First-principles data

Task: estimate the r2SCAN meta-GGA result for Sn3GeO8 (Immm) (-0.8% biaxial strain in the (001) plane).
Answer: median energy of optical transitions 10.07 eV, total energy per atom referenced to zero strain 3.124 meV/atom and avg. in-plane stress (+ = tension) -5.011 GPa

Q: What does r2SCAN+D4 give for MgZnS<sub>2</sub> (#160) (remark: doubtful: it includes the strain energy of another functional's geometry)?
A: The formation energy from the elements is -1.4 eV per atom.

Q: What does HSE06+D3 give for Ta<sub>2</sub>Se<sub>5</sub> (#59) (-2% (001) biaxial strain) (remark: doubtful)?
A: The orientationally averaged effective hole mass (harmonic average) is 0.614 m_e.

Task: estimate the DFT (PBEsol) result for Ba<sub>2</sub>Sr<sub>2</sub>Sb<sub>2</sub>O (#139).
Answer: formation energy from the elements -1.7 eV per atom